First-principles data

| compound | symmetry | case | experiment | method | remark | specific surface energy [J/m^2] |
|---|---|---|---|---|---|---|
| rock-salt tin monoselenide(110) surface | - | 14.9 Å thick | - | PBE | doubtful: it includes the strain energy of another functional's geometry | 0.40 |
| CoAs2 | P21/c | (001) surface, 5.3 Å film | - | PBEsol | - | 1.11 |
| Nb₂Mo₃(010) surface | C2/m, #12 | 13.5 Å thick | - | r²SCAN | - | 2.81 |
| rutile VO2 | P42/mnm | (001) surface, 7.0 Å film | - | MACE-MPA-0 (machine-learned potential) | - | 1.36 |
| TiNb₂Al₉(100) surface | C2/m, #12 | 20.4 Å thick | - | LDA | - | 1.92 |
| rock-salt lead(II) sulfide(001) surface | - | 14.6 Å thick | - | MACE-MPA-0 (machine-learned potential) | - | 0.20 |
| magnesia(110) surface | Fm3̄m, #225 | 7.5 Å thick | MgO (Fm-3m): surface energy 1.2 J/m² (single crystal, solid-vapour) | PBE+D3(BJ) | doubtful: it includes the strain energy of another functional's geometry | 2.66 |
| WGeSi(100) surface | I4mm, #107 | 4.9 Å thick | - | SevenNet-l3i5 (machine-learned potential) | - | 2.08 |
| niningerite (magnesium sulphide) | - | (001) surface plane, 10.4 Å thick | - | PBEsol | - | 0.49 |
| copper indium diselenide(100) surface | Pmn2₁, #31 | 4.1 Å thick | - | PET-MAD-S 1.6 (machine-learned potential) | - | 0.31 |
| Ag2CuAl2 | Immm | (001) surface, 6.8 Å film | - | revPBE+D3(BJ) | doubtful: it includes the strain energy of another functional's geometry | 2.02 |
| GaAlNP(112̄0) surface | P3m1, #156 | 10.6 Å thick | - | SevenNet-0 (machine-learned potential) | - | 0.38 |
| yttrium nickel borocarbide(100) surface | I4/mmm, #139 | 5.3 Å thick | - | PBE | doubtful: it includes the strain energy of another functional's geometry | 2.16 |
| Ag2CuSn | Pmn21 | (100) surface, 4.7 Å film | - | PET-OMat-S (machine-learned potential) | - | 0.62 |
| TiVO₄(010) surface | Cmmm, #65 | 6.5 Å thick | - | PBE | doubtful: it includes the strain energy of another functional's geometry | 0.15 |
| niobium metal(110) surface | Im3̄m, #229 | 14.0 Å thick | Nb (Im-3m): mean surface energy 2.1 J/m² (high temperature, printed temperature unit doubtful) | PBE | - | 2.08 |
| zinc-blende cadmium selenide(110) surface | - | 12.9 Å thick | - | SevenNet-l3i5 (machine-learned potential) | - | 0.27 |
| MgMnS2 | Cm | (010) surface, 5.5 Å film | - | SevenNet-0 (machine-learned potential) | not the ground state | 0.49 |
| ScBS₃(100) surface | I4̄m2, #119 | 5.1 Å thick | - | PBEsol | - | 0.97 |
| ordered Sr₀.₅Ca₀.₅TiO₃(100) surface | I4̄2m, #121 | 5.5 Å thick | - | r²SCAN | doubtful: it includes the strain energy of another functional's geometry | 0.97 |
| famatinite-type Cu₃SbSe₄(100) surface | - | 11.5 Å thick | - | PBE | - | 0.47 |
| TiMo(010) surface | Cmme, #67 | 9.1 Å thick | - | PBEsol | doubtful: it includes the strain energy of another functional's geometry | 2.41 |
| BeTiB(112̄0) surface | P6̄m2, #187 | 8.2 Å thick | - | PBEsol | doubtful: it includes the strain energy of another functional's geometry | 3.52 |
| TaNiSi₂(100) surface | Pmn2₁, #31 | 4.1 Å thick | - | PBEsol | doubtful: it includes the strain energy of another functional's geometry | 1.68 |
| KNi₂Se₂(100) surface | I4/mmm, #139 | 5.8 Å thick | - | r²SCAN | - | 0.48 |
| tsumgallite (HGaO₂) | - | (010) surface plane, 4.5 Å thick | - | PBEsol | - | 1.24 |
| beta-Ge3N4 | P63/m | (0001) surface, 7.8 Å film | - | MACE-MPA-0+D3(BJ) (machine-learned potential) | - | 2.08 |
| HfIrSi2 | Pmn21 | (100) surface, 6.1 Å film | - | SevenNet-0 (machine-learned potential) | - | 1.06 |
| ordered PtGe₀.₅Si₀.₅(100) surface | Pmn2₁, #31 | 3.6 Å thick | - | PBEsol | - | 1.13 |
| ordered MoAs₀.₅P₀.₅(010) surface | Pmc2₁, #26 | 12.8 Å thick | - | PET-MAD-S 1.6 (machine-learned potential) | - | 2.40 |
| bismuth oxyselenide(101) surface | I4/mmm, #139 | 7.4 Å thick | - | PBEsol | - | 0.47 |
| InGa₂N₃(100) surface | Cmc2₁, #36 | 5.0 Å thick | - | PBE+D3(BJ) | doubtful: it includes the strain energy of another functional's geometry | 1.97 |